Computed values

Crystal, Space group, System, Method, Remark, Surface energy γ [J m-2]
tetragonal Au4Al3(110), I4/mmm, d_slab = 9.8 Å, r2SCAN, -, 0.7
tetragonal AlB2N2P(100), I-4m2, d_slab = 4.5 Å, r2SCAN+D3(BJ)-ATM, -, 2.0
tetragonal SrAuZnSi2(100), I-4m2, d_slab = 8.5 Å, PBEsol, -, 1.0
tetragonal Ca4AuZn(110), P4/mmm, d_slab = 10.3 Å, optB88-vdW, doubtful: it includes the strain energy of another functional's geometry, 0.7
V4MoIr5, P4/mmm, "(101) surface, 5.4 Å film", PBEsol, -, 3.2
hexagonal Ti3In3Al2(10-10), P-62m, d_slab = 6.4 Å, HSE12s, doubtful: it includes the strain energy of another functional's geometry, 1.4
orthorhombic Ti3B4(010), Immm, d_slab = 8.1 Å, LDA, doubtful: it includes the strain energy of another functional's geometry, 4.0
hexagonal ScAgGa(11-20), P63/mmc, d_slab = 6.7 Å, HSE06, doubtful: it includes the strain energy of another functional's geometry, 1.4
NaCdSbS3, C2/c, "(110) surface, 8.5 Å film", PBEsol+D3(BJ), doubtful: it includes the strain energy of another functional's geometry, 0.6
tetragonal VPt(110), P4/mmm, d_slab = 9.4 Å, BEEF-vdW, -, 2.6
TaRu5, P-62m, "(10-10) surface, 16.4 Å film", AM05, doubtful: it includes the strain energy of another functional's geometry, 3.4
trigonal CaPdSeO6(11-20), P312, d_slab = 5.0 Å, MS-PBEl, doubtful: it includes the strain energy of another functional's geometry, 1.1
tetragonal Rb2TiCl4Br2(100), I4/mmm, d_slab = 3.6 Å, HSE06, -, 0.1
tetragonal MoRh(110), P4/mmm, d_slab = 9.6 Å, r2SCAN, -, 3.1
HfZrCu6, R-3, "(11-20) surface, 3.7 Å film", MACE-MPA-0 (machine-learned potential), -, 1.6
orthorhombic KHS(100), Cmcm, d_slab = 4.6 Å, HSE06, -, 0.1
monoclinic Ru2Si(100), C2/m, d_slab = 14.6 Å, HSE06, doubtful: it includes the strain energy of another functional's geometry, 3.0
tetragonal TiVGe(101), P4/nmm, d_slab = 9.5 Å, r2SCAN+rVV10, -, 3.0
trigonal SrLaPt2P2(11-20), P-3m1, d_slab = 4.1 Å, HSE06, doubtful: it includes the strain energy of another functional's geometry, 1.1
orthorhombic TiMo(100), Pmmn, d_slab = 11.1 Å, r2SCAN, -, 2.4
monoclinic Ca3PdZn8(100), C2/m, d_slab = 8.7 Å, optB88-vdW, doubtful: it includes the strain energy of another functional's geometry, 1.3
monoclinic Hf5TaC6(010), C2/m, d_slab = 14.6 Å, HSE06, doubtful: it includes the strain energy of another functional's geometry, 3.8
rhombohedral MnPt3Sb8(0001), R-3, d_slab = 11.1 Å, HSE06, not the ground state; doubtful: it includes the strain energy of another functional's geometry, 1.1
rhombohedral AuSn2Sb(11-20), R3m, d_slab = 6.2 Å, HSEsol, doubtful: it includes the strain energy of another functional's geometry, 0.5